Computed values

Ag on Zr's site in amorphous ZrB2, mean over sites; RPBE on r2SCAN geometries (remark: not checked against measurements; a learned potential made the glass); site-substitution energy against elemental bulk Ag and Zr 3.00 eV
bare NiAl(110), ordered monolayer of the thiol C12H26S (R-SH → RS* + ½ H2, R = dodecyl); optB88-vdW on rev-vdW-DF2 geometries (remark: not checked against measurements; a small difference, which magnifies errors); energy change per molecule added on taking the packing density from 3.46 to 4.33 per nm² (negative if energy is released) -2.3 eV
polar orthorhombic Hf₀.₅Zr₀.₅O₂ (space group Pca2_1) with 6.25% of the cations replaced by Al and 3.12% of the anions replaced by F, at zero stress, one Hf₁₅Zr₁₅Al₂O₆₂F₂ SQS realization, spatially uniform switching, roles of polar and spacer layers exchanged; r2SCAN+rVV10 (remark: another path to the same state is lower); average volume per cation in the transition-state structure 35.18 Å^3; calculated energy gap (at the transition state) 4.97 eV
bare W(110), band of the Ru-C stretch of C bonded to O, Ru and two W (the lower in wavenumber of 2 such; one mode per cell) at the reacting site after the step Ru(dmbd)(CO)3 → Ru(dmbd)(CO)2* + CO* (dmbd = 2,3-dimethylbutadiene), 1.1 nm² cell; rev-vdW-DF2 (remark: the product may have lower forms); ⟨d⟩ of the stretching bonds 1.955 angstrom
ZrN(100) at zero adsorbate coverage, etch step *Zr + *NH2 + HF(g) → *Zr-F + NH3(g) (HF turning NH2 into NH3; once the site has reacted with 2 HF), in-plane supercell area: 1.36 nm2; r2SCAN+rVV10; new Zr–F bond length in the product 1.94 angstrom
CoSi2 (space group Fm-3m), Pd migration by the vacancy mechanism, starting from Pd on Si's site and a vacancy of Si, whose lowest pair has Pd moved to Co's site; r2SCAN (remark: a structure wasn't relaxed in its final electronic state); net Bader charge of the Pd atom in the transition state -0.76 e; transition-state palladium magnetic moment 0 Bohr magnetons; V_rel (saddle point) -3.7 Å^3; shortest Pd-Si interatomic distance at the saddle point 2.35 angstrom; shortest Pd-Co interatomic distance at the saddle point 2.50 angstrom
α-cristobalite SiO₂(101) with a single-silanol density of 4.9 nm⁻², reaction O-SiHCl2* + H2O2 → O-SiCl2(OH)* + H2O (oxidant's insertion; following O-H* + SiHCl3 → O-SiHCl2* + HCl; the grafted Si is bonded to one O of the surface), computational cell spanning 1.63 nm^2; r2SCAN+rVV10; ε_HOMO of the starting slab relative to the vacuum level -8.08 eV; energy of the slab's lowest unoccupied state relative to the vacuum level before reaction -1.37 eV; vacuum-referenced highest occupied level of the reacted slab once any volatile product has desorbed -8.36 eV; vacuum-aligned lowest empty level of the slab after reaction and purge of any gaseous product -1.69 eV
In-Ga-Zn oxide (amorphous, 2:1:1 metal atomic ratio), O atom (bonded to 2 In and 1 Ga; 3.22 Å from the defect) at an O vacancy with one H 2.9 Å away (charge -1; as H on metal; the missing O was bonded to 2 In, 1 Ga and 1 Zn; the metals nearest to the vacant site are Ga at 1.6 Å, In at 1.9 Å, Zn at 2.3 Å, In at 2.3 Å and Zn at 3.0 Å); HSE06 on r2SCAN geometries (remark: such values missed their lab check; a learned potential made the glass; it may ionize in a larger cell; metals trap two of the electrons, and in HSE06 such forms are almost never as stable as charge +1); ¹⁷O quadrupole coupling C_Q (eQV_zz/h) 5.15 MHz
non-crystalline In-Zn oxide of metal composition In:Zn = 2:1, O atom (bonded to 4 In at 2.14 to 2.34 Å), defect-free, melt-quenched sample 5; r2SCAN (remark: such values missed their lab check; a learned potential made the glass); ¹⁷O quadrupole coupling C_Q (eQV_zz/h) 2.51 MHz; quadrupole asymmetry parameter η 0.18
2D α-In₂Se₃-like AlInSeTe₂ with the bottom-to-top atomic sequence Te-Al-Se-In-Te, reversed polarity (4-fold metal at top), cell clamped to the polar one (4-fold metal at bottom); r2SCAN+rVV10 (remark: not checked against measurements); total energy minus that of the polar structure 298.00 meV per 5-atom cell; electrostatic potential jump across the slab, top minus bottom vacuum 1.321 V
(2×1)-reconstructed Si₀.₅Ge₀.₅(100) surface with each dimer atom capped by a single H, band of the symmetric C-H stretch of CH2 bonded to C and N (one mode per cell) at the reacting site after the step Si-H* + Hf(NEtMe)4 → Si-Hf(NEtMe)3* + HNEtMe, slab model with a cell area of 1.2 nm²; r2SCAN+rVV10 (remark: one random arrangement of the alloy; the product may have lower forms); ⟨d⟩ of the stretching bonds 1.105 angstrom; Cartesian force constant of the bonded pair projected onto the bond axis 26.5 eV/Å²
interstitial Rh atom in a-SiOₓ (x = 1.75), charge q = 0, average of all cells; r2SCAN (remark: the glass is a bond-switching model); total magnetization at the starting point of the migration path 1 Bohr magnetons; Rh nearest-neighbor distance before migration 2.16 angstrom; glass strain energy at the initial minimum of the migration path 3.54 eV
inward hopping of N at the Sc termination of ScSi(010), cell axes with c < a < b, adsorbed N at 5.2 nm⁻² (3/cell), least-bound atom only, rest left on the surface, inward from its best surface site to its best site in the top 2.15 Å; RPBE + harmonic transition-state theory on rescaled rev-vdW-DF2 geometries and vibrations (remark: not checked against measurements; a lower route may have been missed); log10 of the rate coefficient in 1/s at 200 °C 6.0; log10 of the rate coefficient in 1/s at 300 °C 7.2; log10 of the rate coefficient in 1/s at 400 °C 8.0
diamond-cubic germanium (space group No. 227), As–Bi defect pair (As_Ge–Bi_Ge), global-minimum configuration found for each charge state; HSE06 (remark: the pair may not be bound); (2+/0) charge transition level above the VBM 0.29 eV; pressure coefficient of the energy separation from the VBM up to the (+2/0) level -14 meV/GPa; pressure coefficient of the (+2/0) transition level relative to the conduction band, as depth below the CBM 64 meV/GPa
ferroelectric o-phase (Pca21) Hf₀.₅Zr₀.₅O₂ (001) layer between two grounded Cr (110) contacts, monodomain ferroelectric 8 cation layers thick, bcc Cr strained to be commensurate with it, ordered cation sublattice, sharp interfaces, zero of polarization at cubic fluorite; r2SCAN+rVV10 (remark: not checked against measurements; the electrode is strained by up to 5.4%); out-of-plane electric field E_z inside the film (negative if antiparallel to P) 1.7 MV/cm
gaseous CoFCl(tmeda), name: chlorofluoro(tetramethylethylenediamine)cobalt; ωB97X-D3(BJ); Co Hirshfeld charge 0.30 e; F Hirshfeld charge -0.39 e; Cl Hirshfeld charge -0.38 e; Hirshfeld charge on the tetramethylethylenediamine ligand 0.48 e; Hirshfeld spin on Co 2.67; Hirshfeld spin on F 0.10
decomposition of surface-bound CH₃OH to surface-bound CH₃O and H on Ru(0001) with 5.9 coadsorbed O atoms per nm², periodic surface cell of 1.02 square nanometres; harmonic transition-state theory on r2SCAN+rVV10//rev-vdW-DF2 (remark: the same calculation in rev-vdW-DF2 missed its lab check on clean surfaces' barriers); log10 k_fwd (s⁻¹) at 200 °C 3.3; log10 k_fwd (s⁻¹) at 300 °C 5.0; log10 k_fwd (s⁻¹) at 400 °C 6.2; common logarithm of the rate constant of the back reaction in s⁻¹ per site, at 300 °C and unit coverages 5.3
HNMe2 adsorbed on β-Si3N4(10-10) with 4.5 NH2 and 4.5 NH per nm², molecular adsorption, coverage 0.76 nm⁻²; r2SCAN+rVV10; d_min(H···N) for N-H···N hydrogen bonds donated by the surface 2.15 angstrom
excess Rh atom in non-crystalline TeO₂, charge state q = +1, lowest-energy site per supercell, averaged over supercells; r2SCAN (remark: a learned potential made the glass); Bader effective charge of Rh, positive for electron loss 0.78 e; M_tot 0.0 Bohr magnetons
non-crystalline In-Zn oxide of metal composition In:Zn = 5:1, In atom (bonded to 5 O at 2.07 to 2.15 Å) (the lower in coupling of 2 such), defect-free, melt-quenched sample 4; r2SCAN (remark: such values missed their lab check, which had only other elements; a learned potential made the glass); quadrupole coupling constant C_Q of ¹¹⁵In -102 MHz; quadrupole asymmetry parameter η 0.75
non-crystalline In-Zn oxide of metal composition In:Zn = 1:2, O atom (of those within 4 Å) whose 1s level changes most at an O vacancy holding one H (charge -1; with two electrons trapped on metals); r2SCAN ΔSCF (remark: not checked against measurements; a learned potential made the glass; without the cell's charged background, about 0.2 eV higher per unit of positive charge; most sites may ionize in a larger cell; some sites include a lasting rearrangement of the glass; most sites are probably less stable than at charge +1); average O 1s binding energy shift of 24 sites with respect to the O average in the defect-free film -0.21 eV; O 1s core-level binding energy shift relative to the O average in the defect-free film (minimum over 24 sites) -1.01 eV; highest O 1s core-level shift among 24 sites, relative to the mean O 1s binding energy of the defect-free film 0.43 eV; O 1s core-level binding energy shift relative to the O average in the defect-free film, averaged over the 3 sites bonded to 2 In and 1 Zn -0.71 eV; O 1s core-level binding energy shift relative to the O average in the defect-free film, averaged over the 7 sites bonded to 2 In and 2 Zn 0.06 eV; O 1s core-level binding energy shift relative to the O average in the defect-free film, averaged over the 6 sites bonded to 1 In and 3 Zn -0.13 eV
homogeneous gas reaction in which BBr₃ and SiH₂Cl₂ swap ligands to yield BHBr₂ and SiHBrCl₂; r2SCAN-D4//ωB97X-D3(BJ) (remark: not checked against measurements); 298 K reaction enthalpy -23.9 kJ mol⁻¹
NbN (space group Fm-3m), in compression along [110], other stresses relaxed; r2SCAN (remark: in r2SCAN the structure is unstable, or nearly so, even before it's strained); bond distance r_Nb–N (bond stretched most by the load, compressive strain 0%) 2.206 angstrom; bond distance r_Nb–N (bond stretched most by the load, compressive strain 0.8%) 2.207 angstrom; bond distance r_Nb–N (bond stretched most by the load, compressive strain 2%) 2.207 angstrom; bond distance r_Nb–N (bond stretched most by the load, compressive strain 4%) 2.208 angstrom; bond distance r_Nb–N (bond stretched most by the load, compressive strain 5%) 2.206 angstrom; bond distance r_Nb–N (bond stretched most by the load, compressive strain 6%) 2.204 angstrom
cubic SrTiO3 (Pm-3m) with Sb on 6.25% of the Ti sites (1.0×10²¹ cm⁻³), periodic array of neutral dopants, at the undoped r2SCAN lattice, no spin-orbit coupling; r2SCAN (remark: not checked against measurements; forms that distort the whole host were lower); penetration of the Fermi level into the rigid conduction band of the undoped host filled with as many electrons 0.151 eV; rigid-band DOS at E_F of the host at the same n-type carrier concentration 1.3e+22 per eV per cm³